DFT results

crystal, space group, method, result
Br2S2U, "C2/m, #12", r2SCAN+rVV10, a-axis hole effective mass 30 m_e
SrTbAuTe3, Cmcm, r2SCAN+rVV10, "a-axis hole effective mass 0.18 m_e; c-axis hole mass mh,c 0.76 m_e; hole mass along the b-axis 1.1 m_e"
Br5CdKMn, "C2/c, #15", r2SCAN+U+rVV10, effective hole mass 6° away from the [101] direction 2.5 m_e; effective hole mass 2° away from the [10−1] direction 9.3 m_e; hole mass along the b-axis 14 m_e
SnSr2Te3, "Immm, #71", r2SCAN+rVV10, "hole mass along the b-axis 0.13 m_e; a-axis hole effective mass 3.6 m_e; c-axis hole mass mh,c 4.1 m_e"
Hg2NaO4Os, "I-4m2, #119", r2SCAN+rVV10, valence-band hole effective mass within the ab plane 12 m_e
RbKPtC2, P3m1, r²SCAN, "c-axis hole mass mh,c 0.16 m_e"
Eu3RuO7, Cmcm, r²SCAN, "c-axis hole mass mh,c 3.4 m_e; hole mass along the b-axis 5.8 m_e; a-axis hole effective mass 36 m_e"
Ag2CdGeSe2Te2, "C2, #5", r2SCAN+rVV10, effective hole mass along a direction tilted 29° from the normal to the b–c plane 0.64 m_e; hole mass along the b-axis 0.72 m_e; mh* (29° from c) 0.98 m_e